Calculations on HgBr (mercury monobromide) [I4/mmm] with r2SCAN yield a CBM effective mass of 0.35 m_e.
With r²SCAN+U, we obtain for Cr3 In5 O12 [I213] a CBM effective mass of 0.33 m_e.
Calculations on tetragonal bismuth(III) oxyiodide with r²SCAN+D4 yield a CBM effective mass of 0.31 m_e.
With r²SCAN+rVV10, we obtain for La2 S5 Sn1 [Pbam] a CBM effective mass of 0.21 m_e.
Calculations on ordered Hg0.5Zn0.5I2 [P-4m2] with r2SCAN yield a CBM effective mass of 0.30 m_e.
Calculations on LiSiS [P-3m1] with HSE06 with spin-orbit coupling where it matters yield a CBM effective mass of 0.23 m_e.
With HSE06 with spin-orbit coupling where it matters, we obtain for As1 O1 Y1 Zn1 [P4/nmm] (carriers: electrons) a CBM effective mass of 0.45 m_e.
With r²SCAN+rVV10, we obtain for Cl2 O2 Sr2 Zn1 [I4/mmm] a CBM effective mass of 0.43 m_e.
With r²SCAN, without spin-orbit coupling, we obtain for CsBaSb [P63/mmc] a CBM effective mass of 0.33 m_e.
Calculations on PoO2 (polonium(IV) oxide) [P-3m1] with r²SCAN+D4 yield a CBM effective mass of 0.93 m_e.
With r2SCAN, we obtain for Cd3 Ge4 O12 Zn1 [R-3] a CBM effective mass of 0.25 m_e.
Calculations on rock-salt thallium monoiodide with r²SCAN+rVV10 yield a CBM effective mass of 0.31 m_e.
With r²SCAN+rVV10, we obtain for Cl1 Cs1 I2 Sn1 [Pnma] a CBM effective mass of 0.21 m_e.
With r2SCAN, we obtain for Br4 I2 Zr3 [Cm] a CBM effective mass of 0.67 m_e.
Calculations on Ga2 Se1 Te2 [Cc] with r²SCAN+rVV10 yield a CBM effective mass of 0.37 m_e.
Calculations on BaAg2Se2 [I41/amd] with r²SCAN+rVV10 yield a CBM effective mass of 0.43 m_e.
With r²SCAN+D4, we obtain for H1 S1 Y1 [P-6m2] a CBM effective mass of 0.31 m_e.
Calculations on Br1 I2 Lu1 [C2] with r²SCAN+rVV10 yield a CBM effective mass of 0.79 m_e.
With r2SCAN, we obtain for S1 Se1 Si1 [Ima2] a CBM effective mass of 1.11 m_e.
With r2SCAN, we obtain for 3R-zirconium(II) chloride a CBM effective mass of 0.78 m_e.
Calculations on BiCl (bismuth(I) chloride) [C2/m] with r²SCAN+rVV10 yield a CBM effective mass of 0.25 m_e.
Calculations on Ca1 H1 Na2 Sb1 [P4/mmm] with r2SCAN yield a CBM effective mass of 0.47 m_e.
Calculations on Ag1 Li1 Sb2 Sr2 [P-6m2] with r²SCAN+rVV10 yield a CBM effective mass of 0.33 m_e.
Calculations on LiAgO [Cmme] with r2SCAN yield a CBM effective mass of 1.25 m_e.
Calculations on Bi5 Cl3 O4 S2 [I4mm] with r²SCAN+rVV10 yield a CBM effective mass of 0.27 m_e.
Calculations on h-BN [P63/mmc] with HSE06 with spin-orbit coupling where it matters yield a CBM effective mass of 0.62 m_e.
With r2SCAN, we obtain for BaHf(BO3)2 [R-3] a CBM effective mass of 1.18 m_e.
With r2SCAN, we obtain for B2 Lu1 O6 Y1 [R-3] a CBM effective mass of 1.18 m_e.
With r2SCAN, we obtain for I1 Lu1 S1 [Pmmn] a CBM effective mass of 1.15 m_e.
Calculations on BiTeI (bismuth tellurium iodide) [Pnma] with r²SCAN+rVV10 yield a CBM effective mass of 0.32 m_e.
Calculations on NaInGe2O6 pyroxene with r2SCAN yield a CBM effective mass of 0.34 m_e.
With r2SCAN, we obtain for N1 Nb1 O3 Sr2 [Immm] a CBM effective mass of 0.28 m_e.